{"compound": "BiSeI", "space_group": "Pnma", "system": "(010) surface, 8.4 Å film", "method": "DFT-LDA", "ionization energy [eV]": 5.96, "observed": "BiSeI (Pnma): ionisation energy 6.3 eV (approximate; BiOI contamination observed on sample surface)"}
{"compound": "monoclinic Sn₂PbGeSi₈", "space_group": "Cm, monoclinic", "method": "GGA-PBE", "remark": "doubtful: it includes the strain energy of another functional's geometry", "energy of mixing from Sn3GeSi8 and Pb3GeSi8 in the Cm structure [meV/atom]": 0.477}
{"compound": "orthorhombic PtNiSi₂", "space_group": "Pmn2₁, orthorhombic", "method": "GGA-PBEsol", "density of states within about 0.2 eV of the Fermi level [states/eV per atom]": 0.281}
{"compound": "hexagonal TiC (titanium carbide)", "space_group": "P6₃/mmc, hexagonal", "system": "(0001) facet, 4.3 Å film", "method": "rVV10", "electron affinity [eV]": 3.77}
{"compound": "monoclinic As₂Se₃ (arsenic triselenide)", "space_group": "C2/m, monoclinic", "system": "nanosheet, 2 layers", "method": "HSE03", "theoretical smallest direct gap [eV]": 1.117, "observed": "bulk As2Se3 (phase not stated): smallest direct gap 2.0 eV (single crystal, 300 K, optical absorption)"}
{"compound": "rhombohedral bismuth", "method": "GGA-PBEsol", "remark": "doubtful", "density of states within about 0.4 eV of the Fermi level [states/eV per atom]": 0.229}
{"compound": "B2 RuAl", "space_group": "Pm-3m", "system": "V substituting for Al, 1 in 16", "method": "GGA-PBEsol", "substitution energy [eV]": -0.04}
{"compound": "tetragonal HfTiN₂(110) surface", "space_group": "P4/mmm, tetragonal", "system": "6.6 Å film", "method": "rev-vdW-DF2", "work function [eV]": 2.71}
{"compound": "tetragonal W₂Nb₂C₃", "space_group": "I4/mmm, tetragonal", "system": "neutral O at an interstitial site (Oᵢ), 35-atom cell, from the pure elements", "method": "GGA-PBEsol", "formation energy [eV]": -2.52}
{"compound": "monoclinic WMo₅", "space_group": "P2/m, monoclinic", "method": "GGA-PBEsol", "formation energy [eV per atom]": 0.00}
{"compound": "trigonal MoSTe", "space_group": "P3m1, trigonal", "system": "nanosheet, 2 layers", "method": "r2SCAN+rVV10", "remark": "doubtful", "ionization energy [eV]": 6.07}
{"compound": "cubic sodium selenoantimonate(001) surface", "system": "14.8 Å film", "method": "r2SCAN+D4", "electron affinity [eV]": 4.45}